Task: estimate the r2SCAN result for C at the Σ5 (210)[001] symmetric tilt grain boundary in fcc Cu (interstitial, 7.0 solute atoms per nm²).
Answer: shortest C-Cu contact 2.03 angstrom, q_Bader(C solute) -1.00 e and normal expansion relative to the clean grain boundary 0.21 angstrom